DFT results

atomic Al adsorbed on Al/Rh-terminated RhAl(110) precovered with 15.8 Al per nm², 1.01 nm² cell
functional: rev-vdW-DF2
remark: the surface itself rearranges
work function change on adsorption: 0.12 eV
highest harmonic wavenumber of the adsorbate: 210 cm-1

AlF2 adsorbed on Al-terminated Al3Ta(110) precovered with 8.6 C per nm², 1.4 nm² cell
functional: rev-vdW-DF2
remark: the surface itself rearranges; the layer rearranges into a lower form than its reference; the layer has a lower arrangement that the search missed; may include a further rebuilding of the surface
work function change on adsorption: -0.02 eV
highest harmonic wavenumber of the adsorbate: 481 cm-1

MoO₂Cl₂ on the Si-terminated tetragonal MoSi₂(112) surface at an initial Cl coverage of 4.8 atoms/nm², 1.24 nm² cell
functional: rev-vdW-DF2
remark: the surface itself rearranges; the layer rearranges into a higher form than its reference, and a lower one may exist
work function change on adsorption: -0.02 eV

Al(C2H5)Cl adsorbed on Al-terminated NiAl(100)
functional: rev-vdW-DF2
work function change on adsorption (one adsorbate per 1.0 nm²): 0.08 eV
highest harmonic wavenumber of the adsorbate: 2979 cm-1